| Compound | Symmetry | System | Theory | Remark | Result |
|---|---|---|---|---|---|
| TiTaGe | #139 | - | HSE06 | doubtful: it includes the strain energy of another functional's geometry | ΔHf -0.5 eV per atom |
| Ba2CdTeO6 | #148 | under biaxial strain of +3.6% in the (0001) plane, other dimensions fixed | r2SCAN+D3(BJ)-ATM | - | strain energy per atom 31.02 meV atom⁻¹; avg. in-plane stress (+ = tension) 8.664 GPa |
| TaZrN2 | #189 | - | LDA | - | ΔHf -1.6 eV per atom |
| Sn2Bi2Te2S3 | #8 | - | r2SCAN | - | theoretical density 5.935 g/cm^3; mean nearest-neighbor separation 2.753 Å; a-axis lattice constant 13.75 Å; b lattice parameter 5.922 Å; unit-cell parameter c 9.671 Å; ∠(a, c) of the conventional cell 134.3 ° |